DFT results

2H-silicon carbide in No. 186, wurtzite input cell
functional: DFT-LDA
remark: doubtful: it includes the strain energy of another functional's geometry
formation energy: -0.24 eV per atom
experiment: SiC (cubic, beta, F-43m): formation enthalpy -65.3 kJ/mol (298.15 K)

trigonal SnCd$_{5}$S$_{2}$Se$_{4}$ in No. 156
functional: r2SCAN+D3(BJ)
remark: doubtful: it includes the strain energy of another functional's geometry
formation energy: -0.64 eV per atom

tetragonal Cd$_{3}$AgRu$_{3}$Co in No. 99
functional: WC
remark: doubtful: it includes the strain energy of another functional's geometry
formation energy: 0.35 eV per atom

monoclinic Zn$_{5}$Mg$_{3}$O$_{8}$ in No. 6
functional: MACE-MPA-0 (machine-learned potential)
formation energy: -2.00 eV per atom

orthorhombic Hg$_{2}$CdMgTe$_{4}$ in No. 25
functional: PET-MAD-S 1.6 (machine-learned potential)
formation energy: -0.52 eV per atom

SnGe2Te3 in P-3m1
functional: PET-MAD-S 1.6 (machine-learned potential)
formation energy: -0.10 eV per atom

monoclinic Sn$_{2}$Ag$_{5}$Li in No. 6
functional: PET-MAD-S 1.6 (machine-learned potential)
formation energy: -0.07 eV per atom

Zr3Ni4Si6 in I4/mmm
functional: DFT (PBE)
formation energy: -0.73 eV per atom

ScIn2AlO6 in Cm
functional: MACE-MPA-0 (machine-learned potential)
formation energy: -2.47 eV per atom

hexagonal Mo$_{2}$NbN$_{3}$ in No. 194
functional: PET-MAD-S 1.6 (machine-learned potential)
formation energy: -0.73 eV per atom

Cu₂AsBr in R3m
functional: r2SCAN+rVV10
remark: doubtful: it includes the strain energy of another functional's geometry
formation energy: -0.08 eV per atom

GeSc2Se2Te2 in R-3m
functional: DFT (PBEsol)
formation energy: -0.54 eV per atom

Pt3Au in Pm-3m
functional: DFT-LDA
formation energy: 0.07 eV per atom

cubic AuPdMgLi in No. 216
functional: DFT (r2SCAN)
formation energy: -0.51 eV per atom

monoclinic VTaO$_{5}$ in No. 12
functional: DFT (PBEsol)
formation energy: -2.42 eV per atom

hexagonal Sb4GeTe7 in P-3m1
functional: r2SCAN+rVV10
formation energy: -0.12 eV per atom
experiment: formation enthalpy -135.32 kJ/mol (layered tetradymite-like, 298 K, silver-saturated, extrapolated from 455-505 K, EMF of galvanic cells)